Computed values

PET-OMat-S (machine-learned potential) predicts that a neutral lithium interstitial defect in cubic AlN (F-43m) (supercell size: 32 atoms, chemical potential limit: Al-rich) has an energy of formation of 1.06 eV. PBEsol predicts that the neutral sulfur vacancy (site 1 of 2) in rhombohedral Cd2STe (R3m) (supercell size: 32 atoms, reference: pure elements) has an energy of formation of 2.74 eV. MACE-MPA-0 (machine-learned potential) predicts that a neutral hydrogen interstitial defect in tetragonal RuIr (P4/mmm) (supercell size: 32 atoms, chemical potential limit: Ir-rich) has an energy of formation of 0.33 eV. LDA predicts that a neutral tellurium-on-phosphorus antisite in a sheet of AsPTe3 (supercell size: 30 atoms, reference: pure elements) (remark: doubtful) has an energy of formation of 0.77 eV. r2SCAN gives the neutral carbon vacancy in zinc-blende GeC (supercell size: 32 atoms, chemical potential limit: C-rich) (remark: doubtful) an energy of formation of 3.31 eV. PET-OMat-S (machine-learned potential) gives a neutral zinc-on-magnesium antisite in rhombohedral MgZnO2 (R-3m) (supercell size: 28 atoms, reference: pure elements) an energy of formation of 2.82 eV. PBE gives the neutral zinc vacancy in wurtzite ZnO (supercell size: 36 atoms, chemical potential limit: Zn-rich) an energy of formation of 5.25 eV. r²SCAN+rVV10 gives a neutral Ca interstitial in CaF2 (Fm-3m) (24-atom cell, F-rich) (remark: doubtful: it includes the strain energy of another functional's geometry) an energy of formation of 18.43 eV. PBEsol gives the neutral hafnium vacancy in vacancy-ordered double perovskite Cs2HfCl6 (supercell size: 36 atoms, reference: pure elements) an energy of formation of 12.96 eV. MACE-MPA-0 (machine-learned potential) gives a neutral O vacancy (site 5 of 8) in Sn4Si3GeO16 (Imm2) (24-atom cell, from the pure elements) an energy of formation of 4.08 eV. RPBE predicts that the neutral potassium vacancy in trigonal KZnLaH6 (P3m1) (supercell size: 54 atoms, reference: pure elements) (remark: doubtful: it includes the strain energy of another functional's geometry) has an energy of formation of 1.32 eV. PET-MAD-S 1.6 (machine-learned potential) gives the neutral arsenic vacancy (site 2 of 5) in monoclinic In8P3As5 (Pm) (supercell size: 32 atoms, reference: pure elements) an energy of formation of 2.73 eV. PBEsol gives the neutral silicon vacancy (site 2 of 2) in orthorhombic CoNiSi2 (Pmn2_1) (-1.5% biaxial strain in the (100) plane of the ordered structure, 32-atom supercell, referenced to the pure elements) an energy of formation of 3.58 eV. PBE gives a neutral Co vacancy in ZnCo2S4 (Fd-3m) (28-atom cell, from the pure elements) an energy of formation of 3.25 eV. PET-MAD-S 1.6 (machine-learned potential) gives the neutral palladium vacancy in monoclinic PtPdTe4 (P2_1/c) (supercell size: 24 atoms, reference: pure elements) an energy of formation of 0.50 eV. PBE gives the neutral silicon vacancy in monoclinic Si2GeO6 (C2) (supercell size: 36 atoms, reference: pure elements) an energy of formation of 15.36 eV.